Calculated properties

InHf5 (P4/mmm, #123)
functional: r2SCAN+SOC
density of states N(E) averaged over approximately E_F ± 0.4 eV: 0.991 states/eV per atom

CaNb2Ru3 (P4/mmm), Mn substituting for Ru (14-fold site), 1 in 12
functional: MS-B86bl
density of states N(E) averaged over approximately E_F ± 0.4 eV: 0.445 states/eV per atom

InPt9Ta2 (P4/mmm, #123), Ta_Pt (q = 0) (site 4 of 4), 24-atom supercell
functional: DFT-HSE06
density of states N(E) averaged over approximately E_F ± 0.4 eV: 0.319 states/eV per atom

Si5C7 (Pmm2)
functional: GFN1-xTB (tight binding)
density of states N(E) averaged over approximately E_F ± 0.4 eV: 0.112 states/eV per atom

CuPd5As (P4/mmm, #123)
functional: HSEsol
density of states N(E) averaged over approximately E_F ± 0.4 eV: 0.361 states/eV per atom

NbRh (P2/m), Cu substituting for Rh (site 2 of 2), 1 in 12
functional: DFT-r2SCAN
density of states N(E) averaged over approximately E_F ± 0.4 eV: 0.878 states/eV per atom

PdPt7Ge3Si5 (Pm, #6), V_Pt (q = 0) (next to 1 Ge, 4 Pt and 5 Si), 32-atom supercell
functional: vdW-DF3-opt1
density of states N(E) averaged over approximately E_F ± 0.4 eV: 0.273 states/eV per atom

TaSiTe (P4/nmm, #129), I_Te, site fraction 1/8
functional: DFT-HSE06
density of states N(E) averaged over approximately E_F ± 0.4 eV: 0.379 states/eV per atom

Ti5Ge3 (P63/mcm), V substituting for Ti (8-fold site), 1 in 20
functional: DFT-HSE06
density of states N(E) averaged over approximately E_F ± 0.4 eV: 0.431 states/eV per atom

Ni4Pd3Fe4Mn3 (P4mm, #99)
functional: DFT-r2SCAN
density of states N(E) averaged over approximately E_F ± 0.4 eV: 0.692 states/eV per atom
spin polarization near E_F: -58.72 %
shear modulus (VRH average): 58.10 GPa
Young's modulus (Voigt–Reuss–Hill average): 155.1 GPa
second-order elastic constant C11: 226.5 GPa
second-order elastic constant C12: 83.53 GPa

BaNbAs (P4/nmm), neutral As-on-Nb antisite, 24-atom cell
functional: MS-PBEl
density of states N(E) averaged over approximately E_F ± 0.4 eV: 0.499 states/eV per atom

SnAgPd2 (P4/mmm, #123), Pd_Sn (q = 0), 32-atom supercell
functional: DFT-HSE06
density of states N(E) averaged over approximately E_F ± 0.4 eV: 0.304 states/eV per atom

MoNb (Pm-3m, #221), Hf_Nb, 6.25% Hf substitution
functional: DFT-r2SCAN
density of states N(E) averaged over approximately E_F ± 0.4 eV: 0.717 states/eV per atom

Cr3Ti2Hf2N7 (R3m, #160)
functional: DFT-r2SCAN
remark: doubtful
density of states N(E) averaged over approximately E_F ± 0.4 eV: 0.273 states/eV per atom
spin polarization near E_F: -27.56 %
largest single-site spin moment (m_max): 2.368 μ_B

TaCu3Zn2 (P4/mmm), neutral Cu-on-Ta antisite, 24-atom cell
functional: DFT-PBEsol
density of states N(E) averaged over approximately E_F ± 0.4 eV: 0.423 states/eV per atom

rock-salt HfC
functional: DFT-PBEsol
density of states N(E) averaged over approximately E_F ± 0.4 eV: 0.147 states/eV per atom

Pb3Sc4Ge5 (Cm, #8)
functional: DFT-PBEsol
density of states N(E) averaged over approximately E_F ± 0.4 eV: 0.497 states/eV per atom
shear modulus (VRH average): 42.45 GPa
Young's modulus (Voigt–Reuss–Hill average): 107.3 GPa
frequency of the highest optical mode at Γ in the computed cell: 235.5 cm^-1
excess enthalpy over a mechanical mixture of Cmcm ScGe2 and Cmcm ScPb2: 99.81 meV atom⁻¹
Voigt-Reuss-Hill Poisson ratio ν_VRH: 0.264

Ga6Au3Sr2 (P31m, #157)
functional: HISS
density of states N(E) averaged over approximately E_F ± 0.4 eV: 0.340 states/eV per atom

PdTiGe (P-62m, #189)
functional: DFT-PBEsol
density of states N(E) averaged over approximately E_F ± 0.4 eV: 0.637 states/eV per atom

MoTiS3Te (P3m1, #156), In_Mo (next to 6 S), site fraction 1/6
functional: r2SCAN+D3(BJ)
density of states N(E) averaged over approximately E_F ± 0.4 eV: 0.467 states/eV per atom

CuNi5Ge2 (Pbam, #55)
functional: DFT-HSE06
density of states N(E) averaged over approximately E_F ± 0.4 eV: 0.317 states/eV per atom

Mo4V3 (R-3, #148), W_Mo (next to 2 Mo and 6 V), site fraction 1/16
functional: DFT-HSE06
density of states N(E) averaged over approximately E_F ± 0.4 eV: 0.582 states/eV per atom

Sc6PAs5 (C2/m, #12)
functional: DFT-PBEsol
density of states N(E) averaged over approximately E_F ± 0.4 eV: 0.153 states/eV per atom
shear modulus (VRH average): 58.22 GPa
Young's modulus (Voigt–Reuss–Hill average): 144.9 GPa
Voigt-Reuss-Hill Poisson ratio ν_VRH: 0.244
polycrystalline longitudinal sound velocity: 5.994 km s⁻¹
isotropic aggregate V_S: 3.486 km s⁻¹

In4Mg7Ca3 (P-1, #2), Ca_Mg (q = 0) (next to 2 Ca, 3 In and 5 Mg), 28-atom supercell
functional: DFT-r2SCAN
density of states N(E) averaged over approximately E_F ± 0.4 eV: 0.463 states/eV per atom

MgY2Ni9 (C2/m), La substituting for Y, 1 in 6
functional: AM05
density of states N(E) averaged over approximately E_F ± 0.4 eV: 1.050 states/eV per atom

WTa3 (R-3m, #166)
functional: DFT-r2SCAN
density of states N(E) averaged over approximately E_F ± 0.4 eV: 1.005 states/eV per atom

Fe2Si (P-3m1, #164), Sb_Si, site fraction 1/12
functional: DFT-HSE06
density of states N(E) averaged over approximately E_F ± 0.4 eV: 0.355 states/eV per atom
spin polarization near E_F: -29.08 %
cell spin magnetic moment: 53.72 μ_B
largest single-site spin moment (m_max): 2.995 μ_B

NiRhCaSi2 (I-4m2, #119), O_i (q = 0), 25-atom supercell
functional: DFT-PBEsol
density of states N(E) averaged over approximately E_F ± 0.4 eV: 0.495 states/eV per atom

Co3NiSiGe (Pmn21), neutral Si vacancy, 24-atom cell
functional: DFT (LDA)
density of states N(E) averaged over approximately E_F ± 0.4 eV: 1.142 states/eV per atom
spin polarization near E_F: -28.63 %
cell spin magnetic moment: 8.168 μ_B
largest single-site spin moment (m_max): 1.099 μ_B

AlTi3O (Cmcm, #63)
functional: HISS
density of states N(E) averaged over approximately E_F ± 0.4 eV: 0.401 states/eV per atom

Ag2Pd9Nb (P4/mmm, #123), In_Pd (site 1 of 4), site fraction 1/18
functional: DFT-r2SCAN
density of states N(E) averaged over approximately E_F ± 0.4 eV: 0.788 states/eV per atom

Zr3RuFe2 (P4/mmm), neutral Zr vacancy (14-fold site), 24-atom cell
functional: HISS
density of states N(E) averaged over approximately E_F ± 0.4 eV: 0.390 states/eV per atom
spin polarization near E_F: 4.67 %
cell spin magnetic moment: 13.87 μ_B
largest single-site spin moment (m_max): 2.607 μ_B